## MnAs3O9 (C2221)
r²SCAN+U shifted to the HSE06 gap results
theoretical offset of the absorption onset above the band gap: 0.21 eV
direct optical absorption onset E_onset at 10 μm⁻¹: 3.74 eV
direct optical absorption coefficient α at λ = 589 nm: 0.00 per μm
theoretical maximum power conversion efficiency of a 0.5 μm thick solar cell from direct absorption: 14.7 %